Crystal, Space group, System, Functional, Remark, Result
Co2 Cu3, No. 166, biaxially strained by +0.5% in the (0001) plane, MEAM (force field), -, elastic strain energy 0.516 meV per atom; average in-plane stress (σxx + σyy)/2 (tensile > 0) 1.412 GPa
Ag1 Al4, No. 187, biaxially strained by -2% in the (11-20) plane, EAM (force field), doubtful: it relaxed to a cell whose proportions differ from the given one's by over 8%, elastic strain energy 5.981 meV per atom; average in-plane stress (σxx + σyy)/2 (tensile > 0) -2.819 GPa
Te1 Zn1, No. 216, biaxially strained by +0.75% in the (001) plane, bond-order (force field), -, elastic strain energy 0.625 meV per atom; average in-plane stress (σxx + σyy)/2 (tensile > 0) 0.479 GPa
Fe4Co, Fmmm, +1% uniaxial strain along [010], MEAM (force field), -, elastic strain energy 0.786 meV per atom; uniaxial stress (tension positive) 2.186 GPa
TiO2-II, No. 60, biaxially strained by +1% in the (100) plane, PET-MAD-S 1.6 (machine-learned potential), -, elastic strain energy 1.692 meV per atom; average in-plane stress (σxx + σyy)/2 (tensile > 0) 2.699 GPa
AlGa3N2P2, P3m1, +0.8% biaxial strain in the (0001) plane, PET-OMat-S (machine-learned potential), -, elastic strain energy 1.269 meV per atom; average in-plane stress (σxx + σyy)/2 (tensile > 0) 1.560 GPa
Na2 O3 Pt1, No. 70, biaxially strained by -3% in the (001) plane, PET-MAD-S 1.6 (machine-learned potential), -, elastic strain energy 13.72 meV per atom; average in-plane stress (σxx + σyy)/2 (tensile > 0) -6.949 GPa
HfNiSi, F-43m, "-2.25% biaxial strain in the (001) plane, other dimensions held", PW91, -, elastic strain energy 20.35 meV per atom; average in-plane stress (σxx + σyy)/2 (tensile > 0) -9.577 GPa
fluorite CaF2, -, biaxially strained by +2% in the (001) plane, GGA-PBE, -, elastic strain energy 5.702 meV per atom; average in-plane stress (σxx + σyy)/2 (tensile > 0) 3.261 GPa
Ge3Si3N8, Pm, +3% biaxial strain in the (100) plane, GGA-PBE, doubtful, elastic strain energy 22.15 meV per atom
Ga1 N2 Sc1, No. 156, "under biaxial strain of +3% in the (11-20) plane, other dimensions fixed", GGA-PBE, -, elastic strain energy 22.48 meV per atom; average in-plane stress (σxx + σyy)/2 (tensile > 0) 8.760 GPa
Co1 Ni3 Pt2 Si6, No. 99, biaxially strained by -0.5% in the (001) plane, SevenNet-l3i5 (machine-learned potential), -, elastic strain energy 0.343 meV per atom; average in-plane stress (σxx + σyy)/2 (tensile > 0) -0.884 GPa
RuCu3Al8, C222, "+2% biaxial strain in the (010) plane, other dimensions held", PET-MAD-S 1.6 (machine-learned potential), -, elastic strain energy 8.672 meV per atom; average in-plane stress (σxx + σyy)/2 (tensile > 0) 4.493 GPa
Nb1 Se8 W3, No. 44, -4.5% strain applied along the [001] axis, PBE+D3(BJ), -, elastic strain energy 25.29 meV per atom; uniaxial stress (tension positive) -9.067 GPa
As1 I1 Mg2, No. 160, "under biaxial strain of +3% in the (0001) plane, other dimensions fixed", DFT-LDA, -, elastic strain energy 14.56 meV per atom; average in-plane stress (σxx + σyy)/2 (tensile > 0) 2.368 GPa
Co4 Ir2 Mo1 W1, No. 38, "[001], [100] shear strain component = +2.4%", PET-OMat-S (machine-learned potential), -, elastic strain energy 2.825 meV per atom; stress in shear 2.931 GPa
NiAs-type CrTe, -, biaxially strained by -2.4% in the (11-20) plane, SevenNet-l3i5 (machine-learned potential), -, elastic strain energy 5.727 meV per atom; average in-plane stress (σxx + σyy)/2 (tensile > 0) -1.655 GPa
SrAl4, I4/mmm, -0.8% biaxial strain in the (100) plane, PET-MAD-S 1.6 (machine-learned potential), -, elastic strain energy 1.064 meV per atom; average in-plane stress (σxx + σyy)/2 (tensile > 0) -0.922 GPa
Ge2 Nb1 Re1 Si2, No. 8, biaxially strained by -0.5% in the (001) plane, MACE-MPA-0 (machine-learned potential), -, elastic strain energy 0.743 meV per atom; average in-plane stress (σxx + σyy)/2 (tensile > 0) -1.673 GPa
O3 W1, No. 63, biaxially strained by +2.4% in the (010) plane, PET-OMAD-S (machine-learned potential), -, elastic strain energy 15.95 meV per atom; average in-plane stress (σxx + σyy)/2 (tensile > 0) 7.571 GPa
Ba2 O9 Sr1 Ti3, No. 156, -1% strain applied along the [1-100] axis, MACE-MPA-0+D3(BJ) (machine-learned potential), -, elastic strain energy 0.860 meV per atom; uniaxial stress (tension positive) -2.219 GPa
Ti2VMoN4, Cm, +3.6% biaxial strain in the (010) plane, GFN1-xTB (tight binding), -, elastic strain energy 24.91 meV per atom; average in-plane stress (σxx + σyy)/2 (tensile > 0) 10.97 GPa
B2 Co1 Fe1, No. 11, "under biaxial strain of +1.6% in the (001) plane, other dimensions fixed", PET-OMat-S (machine-learned potential), -, elastic strain energy 7.945 meV per atom; average in-plane stress (σxx + σyy)/2 (tensile > 0) 9.823 GPa
Nd1 S1, No. 225, +1.2% strain applied along the [001] axis, CHGNet 0.3.0 (machine-learned potential), -, elastic strain energy 1.414 meV per atom; uniaxial stress (tension positive) 1.453 GPa